- hexavanadium tridecaoxide (C2/m, No. 12): r2SCAN+U PDOS(E<sub>F</sub>) of vanadium 3d orbitals per eV per atom of V 0.23, PDOS(E<sub>F</sub>) of oxygen 2p orbitals per eV per atom of O 0.035
- Ca2LaMg2 (Cmcm): r2SCAN meta-GGA V/N 33.7 Å³/atom
- C<sub>12</sub>H<sub>17</sub>OP (P2<sub>1</sub>, No. 4): r2SCAN+rVV10 V/N 8.6 Å³/atom
- Ca2 Cu1 Rh3 Sn4 (P-4m2, No. 115): r2SCAN meta-GGA real part ε<sub>1</sub> of the complex permittivity for 633 nm light -6.4, imaginary dielectric function ε<sub>2</sub>(633 nm) 9.1
- Li3 Mn1 O6 Pt1 (C2, No. 5): r2SCAN meta-GGA hole effective mass at 2° from the a* axis 5.9 m_e, m<sub>h</sub>* (2° from c) 15 m_e, hole mass along the b-axis 20 m_e
- Th7Co3 (P63mc): r2SCAN meta-GGA elastic constant C<sub>11</sub> 111 GPa, elastic constant C<sub>12</sub> 64.9 GPa, elastic constant C<sub>13</sub> 51.9 GPa, elastic constant C<sub>33</sub> 106 GPa, elastic constant C<sub>44</sub> 19.4 GPa
- Cu1 Fe1 Sc1 Zr1 (F-43m, No. 216): r2SCAN meta-GGA bulk modulus B 102 GPa
- Mn1 Mo1 P1 (P2<sub>1</sub>/m, No. 11): r2SCAN meta-GGA NN Mn–P separation 2.29 Å, NN Mo–P separation 2.44 Å
- N1 S1 Zr6 (R32, No. 155): r2SCAN meta-GGA (remark: metallic, and in good metals electrons carry most of the heat) bulk modulus divided by modulus of rigidity 2.55, longitudinal wave speed c<sub>L</sub> 5.56 km/s, shear sound velocity 2.82 km/s, average sound speed v<sub>avg</sub> 3.17 km/s, Debye temperature T<sub>D</sub> 347 K, glass limit of κ<sub>lat</sub> 0.84 W/mK
- Sc2Ni2Be (C2/c): r2SCAN meta-GGA Sc 3d orbital occupancy per atom 1.8, E<sub>F</sub>-referenced center of mass of the occupied Sc 3d partial DOS -2.09 eV, Ni 3d orbital occupancy per atom 8.8, E<sub>F</sub>-referenced center of mass of the occupied Ni 3d partial DOS -2.31 eV
- GeNbS3 (Pnma): r2SCAN+rVV10 interband imaginary permittivity ε″ at 3 eV 2.8, interband imaginary permittivity ε″ at 5 eV 8.7
- CsBiBeCl6 (P3): r2SCAN+rVV10 shifted to the HSE06 gap ordinary-ray index of refraction at a wavelength of 589 nm 1.84, refractive index along the c axis at 589 nm 1.78
- Ir2 Mg4 Sr1 (P4<sub>2</sub>/mnm, No. 136): r2SCAN meta-GGA ⟨q<sub>Bader</sub>⟩(Sr) 1.36 e, ⟨q<sub>Bader</sub>⟩(Mg) 1.43 e, ⟨q<sub>Bader</sub>⟩(Ir) -3.53 e
- B4 O11 Sc2 Sr2 (P-1, No. 2): r2SCAN meta-GGA electron effective mass m* 12.00 m_e
- K2 N6 Re2 Th1 (C2/m, No. 12): HSE06 hybrid DFT calculated VBM–CBM gap 2.27 eV
- CuScSnSe3 (Pnma): r2SCAN meta-GGA NN Cu–Se separation 2.42 Å, NN Sc–Se separation 2.70 Å, NN Sn–Se separation 2.75 Å
- Ca2 O3 Sc1 (Immm, No. 71): r2SCAN meta-GGA real part ε<sub>1</sub> of the complex permittivity for 633 nm light -1.3, imaginary dielectric function ε<sub>2</sub>(633 nm) 1.2
- chlorothionite (K<sub>2</sub>Cu(SO<sub>4</sub>)Cl<sub>2</sub>): r2SCAN+U fully spin-polarised energy range at the top of the valence band 0.20 eV, energy separation between the spin-up and spin-down conduction band minima 3.44 eV
- O7 Pb2 Rb2 Si2 (P-3m1, No. 164): r2SCAN shifted to the HSE06 gap ordinary-ray index of refraction at a wavelength of 589 nm 1.92, refractive index along the c axis at 589 nm 1.85
- La3 Ni1 Sn1 (P6<sub>3</sub>/mmc, No. 194): r2SCAN meta-GGA Sn 5s orbital occupancy per atom 1.4, E<sub>F</sub>-referenced center of mass of the occupied Sn 5s partial DOS -7.10 eV, Sn 5p orbital occupancy per atom 2.9, E<sub>F</sub>-referenced center of mass of the occupied Sn 5p partial DOS -1.82 eV
- Al5 Ca1 Zn7 (Imm2, No. 44): r2SCAN meta-GGA reflectivity at 450 nm 77 %, reflectivity at 550 nm 77 %, reflectivity at 633 nm 77 %, reflectivity at 650 nm 76 %
- Mg1 Pd5 Sc6 (Immm, No. 71): r2SCAN meta-GGA Sc 3d orbital occupancy per atom 1.8, E<sub>F</sub>-referenced center of mass of the occupied Sc 3d partial DOS -2.12 eV, Pd 4d orbital occupancy per atom 9.3, E<sub>F</sub>-referenced center of mass of the occupied Pd 4d partial DOS -3.64 eV
- F6 Ge1 Li1 Na1 (P312, No. 149): r2SCAN meta-GGA electric field gradient V<sub>zz</sub> at F 13.1 ×10²¹ V/m², electric field gradient asymmetry η at the fluorine nucleus 0.20
- perovskite europium(II) titanate (Pm-3m, No. 221): r2SCAN meta-GGA PDOS(E<sub>F</sub>) of europium 5d orbitals per eV per atom of Eu 0.004, PDOS(E<sub>F</sub>) of europium 4f orbitals per eV per atom of Eu 1.24, PDOS(E<sub>F</sub>) of titanium 3d orbitals per eV per atom of Ti 0.060, PDOS(E<sub>F</sub>) of oxygen 2p orbitals per eV per atom of O 0.007